DFT results

We ran PET-OMat-S (machine-learned potential) on ordered SrMnSn0.5Ge0.5 (space group Imma, No. 74) (remark: not the ground state) and found that its Debye temperature from elastic constants is 229.4 K.